We ran hybrid DFT (HSE06) on Na on Ga's site in luzonite Ga3AlAs4 (P-43m) (an ordered alloy) and found that its zero-phonon transition energy for electron capture by the q = -1 defect is 1.02 eV, its structural relaxation energy after a defect of charge -1 captures an electron is 0.22 eV, its mean energy of the phonons coupled to electron capture by a center of charge -1 is 23 meV, its Huang–Rhys factor S (lower bound, electron capture, q = -1) is 9.9, its classical ΔEb for nonradiative electron capture at charge -1 is 0.70 eV and its luminescence band maximum for radiative capture of an electron by the defect with charge -1 is 0.79 eV.
When Ni on Li's site in ferroelectric LiTaO3 (R3c) is calculated with DD-RSH-CAM (remark: this method missed its lab check on levels), the zero-phonon transition energy for electron capture by the q = +2 defect is 4.93 eV, the structural relaxation energy after a defect of charge +2 captures an electron is 1.14 eV, the mean energy of the phonons coupled to electron capture by a center of charge +2 is 76 meV, the Huang–Rhys factor S (lower bound, electron capture, q = +2) is 15.0, the classical ΔEb for nonradiative electron capture at charge +2 is 3.15 eV and the luminescence band maximum for radiative capture of an electron by the defect with charge +2 is 3.79 eV.
We ran r²SCAN+rVV10 with HSE06 band edges on a Rh_Zn center in MgSe2Zn (P-4m2, tetragonal) (an ordered alloy) and found that its zero-phonon transition energy for electron capture by the q = +1 defect is 2.23 eV, its structural relaxation energy after a defect of charge +1 captures an electron is 0.41 eV, its mean energy of the phonons coupled to electron capture by a center of charge +1 is 25 meV, its Huang–Rhys factor S (lower bound, electron capture, q = +1) is 16.3, its classical ΔEb for nonradiative electron capture at charge +1 is 2.02 eV and its emission bandwidth at 300 K for electron capture by a center of charge +1 is 0.36 eV.
We ran DD-RSH-CAM on a Co_i center in tetragonal GeO2 (remark: a lower state may be missing; this method missed its lab check on levels) and found that its zero-phonon line (ZPL) for hole capture at q = +1 is 4.66 eV, its E_rel (h⁺ capture at q = +1) is 2.16 eV, its average vibrational quantum for hole capture by a center of charge +1 is 52 meV, its lower-bound Huang-Rhys factor for capture of a hole by the defect with charge +1 is 41.2, its crossing-point barrier for nonradiative multiphonon hole capture by the center in charge state +1 is 0.72 eV and its free-to-bound emission peak (radiative hole capture, initial q = +1) is 2.50 eV.
We ran hybrid DFT (HSE06) on a Re_Ge center in Ge4S3Se (P-1, triclinic) (an ordered alloy, on the 2i site with 2 S + 1 Se neighbours at a mean 2.48 Å) and found that its zero-phonon transition energy for electron capture by the q = 0 defect is 0.92 eV, its structural relaxation energy after a defect of charge 0 captures an electron is 0.21 eV, its mean energy of the phonons coupled to electron capture by a center of charge 0 is 26 meV, its Huang–Rhys factor S (lower bound, electron capture, q = 0) is 8.2, its classical ΔEb for nonradiative electron capture at charge 0 is 0.60 eV and its luminescence band maximum for radiative capture of an electron by the defect with charge 0 is 0.71 eV.
We ran hybrid DFT (HSE06) on S on O's site in cubic La2O3 (Ia-3) and found that its zero-phonon line (ZPL) for hole capture at q = -1 is 4.55 eV, its E_rel (h⁺ capture at q = -1) is 0.86 eV, its average vibrational quantum for hole capture by a center of charge -1 is 46 meV, its lower-bound Huang-Rhys factor for capture of a hole by the defect with charge -1 is 18.6, its crossing-point barrier for nonradiative multiphonon hole capture by the center in charge state -1 is 3.93 eV and its free-to-bound emission peak (radiative hole capture, initial q = -1) is 3.68 eV.
We ran hybrid DFT (HSE06) on a Ni_i center in ceria (CeO2) (Fm-3m, cubic) (remark: a lower state may be missing; this method missed its lab check on levels) and found that its zero-phonon line (ZPL) for hole capture at q = +1 is 2.62 eV, its E_rel (h⁺ capture at q = +1) is 1.32 eV, its average vibrational quantum for hole capture by a center of charge +1 is 39 meV, its lower-bound Huang-Rhys factor for capture of a hole by the defect with charge +1 is 33.5, its crossing-point barrier for nonradiative multiphonon hole capture by the center in charge state +1 is 0.32 eV and its free-to-bound emission peak (radiative hole capture, initial q = +1) is 1.30 eV.
We ran DD-RSH-CAM on a Ti_Mg center in normal spinel Al2MgO4 (remark: this method missed its lab check on levels) and found that its zero-phonon transition energy for electron capture by the q = +2 defect is 4.70 eV, its structural relaxation energy after a defect of charge +2 captures an electron is 1.70 eV, its mean energy of the phonons coupled to electron capture by a center of charge +2 is 96 meV, its Huang–Rhys factor S (lower bound, electron capture, q = +2) is 17.7, its classical ΔEb for nonradiative electron capture at charge +2 is 1.31 eV and its luminescence band maximum for radiative capture of an electron by the defect with charge +2 is 2.99 eV.
When Cr on Al's site in Al7BN8 (Cm) (an ordered alloy, on the 4b site with 4 N neighbours at a mean 1.90 Å) is calculated with DD-RSH-CAM (remark: this method missed its lab check on levels), the zero-phonon transition energy for electron capture by the q = +1 defect is 3.40 eV, the structural relaxation energy after a defect of charge +1 captures an electron is 1.46 eV, the mean energy of the phonons coupled to electron capture by a center of charge +1 is 83 meV, the Huang–Rhys factor S (lower bound, electron capture, q = +1) is 17.6, the classical ΔEb for nonradiative electron capture at charge +1 is 0.65 eV and the luminescence band maximum for radiative capture of an electron by the defect with charge +1 is 1.94 eV.
We ran DD-RSH-CAM on a Ba_Al center in CuAu-ordered AlAs2Ga (an ordered alloy) (remark: this method missed its lab check on levels) and found that its zero-phonon transition energy for electron capture by the q = 0 defect is 1.18 eV, its structural relaxation energy after a defect of charge 0 captures an electron is 0.32 eV, its mean energy of the phonons coupled to electron capture by a center of charge 0 is 18 meV, its classical ΔEb for nonradiative electron capture at charge 0 is 0.57 eV, its luminescence band maximum for radiative capture of an electron by the defect with charge 0 is 0.86 eV and its emission bandwidth at 300 K for electron capture by a center of charge 0 is 0.31 eV.
We ran r²SCAN with HSE06 band edges on a Pd_i center in rhombohedral AlLaO3 (R-3c, rhombohedral) (remark: a lower state may be missing) and found that its zero-phonon line (ZPL) for hole capture at q = +1 is 2.81 eV, its E_rel (h⁺ capture at q = +1) is 1.09 eV, its average vibrational quantum for hole capture by a center of charge +1 is 67 meV, its lower-bound Huang-Rhys factor for capture of a hole by the defect with charge +1 is 16.1, its crossing-point barrier for nonradiative multiphonon hole capture by the center in charge state +1 is 0.68 eV and its emission FWHM at 300 K for hole capture in charge state +1 is 0.69 eV.
When a Fe_Mo center in 2H-MoTe2 is calculated with r²SCAN+rVV10 with HSE06 band edges (remark: this method missed its lab check on levels), the zero-phonon line (ZPL) for hole capture at q = -1 is 0.76 eV, the E_rel (h⁺ capture at q = -1) is 0.04 eV and the emission FWHM at 300 K for hole capture in charge state -1 is 0.10 eV.
When a Cu_Nb center in B-Nb2O5 is calculated with r²SCAN with HSE06 band edges (remark: this method missed its lab check on levels), the zero-phonon line (ZPL) for hole capture at q = -3 is 2.24 eV, the E_rel (h⁺ capture at q = -3) is 0.54 eV, the average vibrational quantum for hole capture by a center of charge -3 is 78 meV, the lower-bound Huang-Rhys factor for capture of a hole by the defect with charge -3 is 7.0, the crossing-point barrier for nonradiative multiphonon hole capture by the center in charge state -3 is 1.33 eV and the emission FWHM at 300 K for hole capture in charge state -3 is 0.51 eV.
When a Si_O center in rutile O2Sn is calculated with r²SCAN with HSE06 band edges (remark: an unsure finite-size correction; a charge may not be stable), the zero-phonon transition energy for electron capture by the q = +5 defect is 1.63 eV, the structural relaxation energy after a defect of charge +5 captures an electron is 0.57 eV, the mean energy of the phonons coupled to electron capture by a center of charge +5 is 32 meV, the Huang–Rhys factor S (lower bound, electron capture, q = +5) is 17.6, the classical ΔEb for nonradiative electron capture at charge +5 is 0.50 eV and the emission bandwidth at 300 K for electron capture by a center of charge +5 is 0.43 eV.
We ran DD-RSH-CAM on an Ir_B center in zinc-blende BP (F-43m, cubic) and found that its zero-phonon transition energy for electron capture by the q = +1 defect is 1.10 eV.
When Ir on Sr's site in Aurivillius-phase SrBi2Ta2O9 (Cmc21) is calculated with hybrid DFT (HSE06), the zero-phonon transition energy for electron capture by the q = +2 defect is 2.44 eV, the structural relaxation energy after a defect of charge +2 captures an electron is 1.42 eV, the mean energy of the phonons coupled to electron capture by a center of charge +2 is 58 meV, the classical ΔEb for nonradiative electron capture at charge +2 is 0.18 eV, the luminescence band maximum for radiative capture of an electron by the defect with charge +2 is 1.02 eV and the emission bandwidth at 300 K for electron capture by a center of charge +2 is 0.75 eV.
When a Ce_Sc center in Al7N8Sc (Cm, monoclinic) (an ordered alloy) is calculated with r²SCAN with HSE06 band edges (remark: not checked against measurements), the zero-phonon line (ZPL) for hole capture at q = 0 is 3.22 eV, the E_rel (h⁺ capture at q = 0) is 0.55 eV, the average vibrational quantum for hole capture by a center of charge 0 is 85 meV, the lower-bound Huang-Rhys factor for capture of a hole by the defect with charge 0 is 6.5, the crossing-point barrier for nonradiative multiphonon hole capture by the center in charge state 0 is 3.21 eV and the emission FWHM at 300 K for hole capture in charge state 0 is 0.53 eV.
When a Cr_Zn center in MgSe8Zn7 (F-43m, cubic) (an ordered alloy, on the 4b site with 4 Se neighbours at a mean 2.47 Å) is calculated with hybrid DFT (HSE06) (remark: this method missed its lab check on levels), the zero-phonon transition energy for electron capture by the q = +1 defect is 2.02 eV, the structural relaxation energy after a defect of charge +1 captures an electron is 0.36 eV, the mean energy of the phonons coupled to electron capture by a center of charge +1 is 24 meV, the Huang–Rhys factor S (lower bound, electron capture, q = +1) is 14.9, the classical ΔEb for nonradiative electron capture at charge +1 is 1.91 eV and the luminescence band maximum for radiative capture of an electron by the defect with charge +1 is 1.66 eV.
When a Pt_i center in FeSi-type RuSi is calculated with r²SCAN with HSE06 band edges (remark: an unsure finite-size correction; a lower state may be missing; a charge may not be stable; this method missed its lab check on levels), the zero-phonon transition energy for electron capture by the q = +1 defect is 0.41 eV.
We ran hybrid DFT (HSE06) on a Sr_Al center in zinc-blende AlP (remark: not checked against measurements) and found that its zero-phonon transition energy for electron capture by the q = 0 defect is 1.32 eV, its structural relaxation energy after a defect of charge 0 captures an electron is 0.42 eV, its mean energy of the phonons coupled to electron capture by a center of charge 0 is 34 meV, its classical ΔEb for nonradiative electron capture at charge 0 is 0.48 eV, its luminescence band maximum for radiative capture of an electron by the defect with charge 0 is 0.89 eV and its emission bandwidth at 300 K for electron capture by a center of charge 0 is 0.37 eV.
When a Co_i center in fluorite CaF2 is calculated with r²SCAN with HSE06 band edges (remark: a lower state may be missing; an unsure finite-size correction), the zero-phonon line (ZPL) for hole capture at q = +1 is 4.98 eV, the E_rel (h⁺ capture at q = +1) is 1.74 eV, the average vibrational quantum for hole capture by a center of charge +1 is 49 meV, the lower-bound Huang-Rhys factor for capture of a hole by the defect with charge +1 is 35.8, the crossing-point barrier for nonradiative multiphonon hole capture by the center in charge state +1 is 1.50 eV and the emission FWHM at 300 K for hole capture in charge state +1 is 0.80 eV.
We ran r²SCAN+rVV10 with HSE06 band edges on a vanadium atom occupying a cadmium lattice site in wurtzite CdSe (remark: this method missed its lab check on levels) and found that its zero-phonon line (ZPL) for hole capture at q = 0 is 1.43 eV, its E_rel (h⁺ capture at q = 0) is 0.29 eV, its average vibrational quantum for hole capture by a center of charge 0 is 21 meV, its lower-bound Huang-Rhys factor for capture of a hole by the defect with charge 0 is 14.2, its crossing-point barrier for nonradiative multiphonon hole capture by the center in charge state 0 is 1.10 eV and its emission FWHM at 300 K for hole capture in charge state 0 is 0.30 eV.
When interstitial Cr in InAlP2 (P-4m2) is calculated with hybrid DFT (HSE06) (remark: a lower state may be missing; a less sure level; a charge may not be stable; this method missed its lab check on levels), the zero-phonon transition energy for electron capture by the q = +2 defect is 2.07 eV, the structural relaxation energy after a defect of charge +2 captures an electron is 0.19 eV, the mean energy of the phonons coupled to electron capture by a center of charge +2 is 39 meV, the Huang–Rhys factor S (lower bound, electron capture, q = +2) is 5.0, the classical ΔEb for nonradiative electron capture at charge +2 is 4.56 eV and the luminescence band maximum for radiative capture of an electron by the defect with charge +2 is 1.88 eV.
We ran hybrid DFT (HSE06) on a Re_Al center in Al3As4In (P-43m, cubic) (an ordered alloy) and found that its zero-phonon transition energy for electron capture by the q = +1 defect is 1.41 eV, its structural relaxation energy after a defect of charge +1 captures an electron is 0.09 eV, its luminescence band maximum for radiative capture of an electron by the defect with charge +1 is 1.33 eV and its emission bandwidth at 300 K for electron capture by a center of charge +1 is 0.16 eV.